First-principles data

C14H24CoN2O15As4 (C2/c) / rVV10 / lowest ω_opt(Γ) (< 0 if imaginary): 24.29 cm⁻¹
W2Ta3Ni (P4/mmm) / DFT-HSE06 / lowest ω_opt(Γ) (< 0 if imaginary): 65.84 cm⁻¹
Pd2CuSn (P4/mmm), pressure: 6 GPa / rev-vdW-DF2 / lowest ω_opt(Γ) (< 0 if imaginary): 105.6 cm⁻¹
MgZnPI (Pmm2) / MACE-MPA-0 (machine-learned potential) / lowest ω_opt(Γ) (< 0 if imaginary): 62.50 cm⁻¹
S7O6F30 (R-3) / rVV10 / lowest ω_opt(Γ) (< 0 if imaginary): 33.47 cm⁻¹
Sc4AgGa2In (R-3m) / PET-OMat-S (machine-learned potential) / lowest ω_opt(Γ) (< 0 if imaginary): 54.05 cm⁻¹
Cu2FeAl (Fm-3m) / PET-OMat-S (machine-learned potential) (remark: not the ground state) / lowest ω_opt(Γ) (< 0 if imaginary): 150.9 cm⁻¹
ordered Si0.5Ge0.375Sn0.125 (Pmm2), +4.5% (010) biaxial strain / GFN1-xTB (tight binding) / lowest ω_opt(Γ) (< 0 if imaginary): 53.92 cm⁻¹
ordered InP0.2Sb0.8 (Cmmm) / PET-OMAD-S (machine-learned potential) / lowest ω_opt(Γ) (< 0 if imaginary): -100.1 cm⁻¹
TiCo3Pt5 (Imm2) / EAM (force field) / lowest ω_opt(Γ) (< 0 if imaginary): 93.54 cm⁻¹
IrCu2Ni (I4/mmm) / PET-OMat-S (machine-learned potential) / lowest ω_opt(Γ) (< 0 if imaginary): 129.6 cm⁻¹
Ti3NbCN2 (Imm2) / PET-OMat-S (machine-learned potential) / lowest ω_opt(Γ) (< 0 if imaginary): 204.8 cm⁻¹
Sc3Fe2Cu (P4/mmm) / MACE-MPA-0 (machine-learned potential) / lowest ω_opt(Γ) (< 0 if imaginary): 74.97 cm⁻¹
Ta3CrAl2C2 (P3m1) / HISS / lowest ω_opt(Γ) (< 0 if imaginary): 76.28 cm⁻¹
Ba3In2O5Se (P4/mmm) / DFT-r2SCAN / lowest ω_opt(Γ) (< 0 if imaginary): 50.20 cm⁻¹
TiMoPt4 (Pmmm) / MACE-MPA-0 (machine-learned potential) / lowest ω_opt(Γ) (< 0 if imaginary): 68.34 cm⁻¹